First-principles data

DFT (r2SCAN) gives CdS$_7$Zn$_6$ (space group R3m, rhombohedral) a lowest optical phonon at the zone centre (negative if imaginary) of 31.77 cm⁻¹.
GFN1-xTB (tight binding) predicts that As$_5$BGa$_4$ (space group R3m, rhombohedral) has a lowest optical phonon at the zone centre (negative if imaginary) of 36.03 cm⁻¹.
MACE-MPA-0 (machine-learned potential) predicts that Al$_2$BaBi$_2$O$_7$ (space group R32, rhombohedral) (under biaxial strain of +1.5% in the (0001) plane) has a lowest optical phonon at the zone centre (negative if imaginary) of -43.87 cm⁻¹.
HISS predicts that HgSeTe$_2$Zn$_2$ (space group Imm2, orthorhombic) (-0.5% [010] uniaxial strain) has a lowest optical phonon at the zone centre (negative if imaginary) of 33.43 cm⁻¹.
PET-OMat-S (machine-learned potential) predicts that AlCNb$_2$ (space group R-3m, rhombohedral) has a lowest optical phonon at the zone centre (negative if imaginary) of 159.3 cm⁻¹.
SevenNet-0+D3(BJ) (machine-learned potential) predicts that PtS$_6$SnTi (space group R3, rhombohedral) (under biaxial strain of -1.2% in the (0001) plane) (remark: doubtful: it relaxed to a cell whose proportions differ from the given one's by over 8%) has a lowest optical phonon at the zone centre (negative if imaginary) of 56.51 cm⁻¹.
r2SCAN+D3(BJ) gives Hf$_3$S$_2$Se$_2$Te$_2$ (space group P3m1, trigonal) (under biaxial strain of -2.25% in the (0001) plane) a lowest optical phonon at the zone centre (negative if imaginary) of 16.87 cm⁻¹.
DFT (r2SCAN) predicts that Cs2RbAlF6 (space group Fm-3m) has a lowest optical phonon at the zone centre (negative if imaginary) of 63.18 cm⁻¹, a mean electronic relative permittivity of 2.180, a long-wavelength refractive index (mean over directions) of 1.476 and a birefringence (extraordinary less ordinary index) of 0.000.
MACE-MPA-0 (machine-learned potential) gives CdHgSe$_4$Zn$_2$ (space group P-42m, tetragonal) (strained +4.5% in shear between [110] and [001]) a lowest optical phonon at the zone centre (negative if imaginary) of 29.17 cm⁻¹.
hybrid DFT (HSE06) gives AgTeF6 (space group Fm-3m) a lowest optical phonon at the zone centre (negative if imaginary) of 33.18 cm⁻¹.
DFT (r2SCAN) predicts that BeMg$_3$S$_4$ (space group I-42m, tetragonal) has a lowest optical phonon at the zone centre (negative if imaginary) of 140.8 cm⁻¹, a mean electronic relative permittivity of 4.052, a long-wavelength refractive index (mean over directions) of 2.013 and a birefringence (extraordinary less ordinary index) of -0.002.
PET-OMAD-S+D3(BJ) (machine-learned potential) predicts that Be$_2$Hg$_4$Se$_5$Te (space group Cm, monoclinic) (under biaxial strain of -1.5% in the (001) plane) has a lowest optical phonon at the zone centre (negative if imaginary) of 24.00 cm⁻¹.
DFT (PBEsol) predicts that Al$_6$As$_2$PSb$_3$ (space group P3m1, trigonal) has a lowest optical phonon at the zone centre (negative if imaginary) of 33.84 cm⁻¹, a mean lattice thermal conductivity at 300 K of 18.36 W/(m K), a lattice thermal conductivity across the c axis at 300 K of 22.06 W/(m K) and a mean lattice thermal conductivity at 300 K with a single isotope of each element of 18.53 W/(m K).
hybrid DFT (HSE06) predicts that CsCuSe (space group Cmcm, orthorhombic) (-1.2% [100] uniaxial strain) has a lowest optical phonon at the zone centre (negative if imaginary) of 23.63 cm⁻¹.
DFT (PBEsol) gives Cu2CdSiS2Se2 (space group Fmm2) (at 1 GPa) a lowest optical phonon at the zone centre (negative if imaginary) of 46.02 cm⁻¹.
DFT (PBEsol) gives Al$_3$AsGaN$_3$ (space group Pm, monoclinic) (+1.6% [100] uniaxial strain) a lowest optical phonon at the zone centre (negative if imaginary) of 87.11 cm⁻¹.
rev-vdW-DF2 gives Ag2CdSiSTe3 (space group Cm) a lowest optical phonon at the zone centre (negative if imaginary) of 20.59 cm⁻¹.
DFT (PBEsol) gives GaInPSb (space group Pmm2, orthorhombic) a lowest optical phonon at the zone centre (negative if imaginary) of 28.78 cm⁻¹.
hybrid DFT (HSE06) predicts that HgSeTe$_4$Zn$_4$ (space group Cm, monoclinic) (under biaxial strain of +1.5% in the (001) plane) has a lowest optical phonon at the zone centre (negative if imaginary) of 31.15 cm⁻¹.
BLYP gives AgAs$_2$Ga$_3$S$_2$ (space group P-4m2, tetragonal) (using the AgGa$_3$As$_2$Se$_2$ cell parameters) a lowest optical phonon at the zone centre (negative if imaginary) of 35.01 cm⁻¹.
MACE-MPA-0 (machine-learned potential) predicts that Hg$_3$SSe$_2$ (space group P3m1, trigonal) has a lowest optical phonon at the zone centre (negative if imaginary) of 15.57 cm⁻¹.
DFT (r2SCAN) predicts that Ag3Cu (space group Pm-3m) has a lowest optical phonon at the zone centre (negative if imaginary) of 108.3 cm⁻¹.
HISS gives AlO$_4$W (space group Cmmm, orthorhombic) (-4.5% [001] uniaxial strain) a lowest optical phonon at the zone centre (negative if imaginary) of 162.2 cm⁻¹.
DFT (PBEsol) gives rhombohedral Bi (under biaxial strain of +0.8% in the (11-20) plane) a lowest optical phonon at the zone centre (negative if imaginary) of 67.63 cm⁻¹.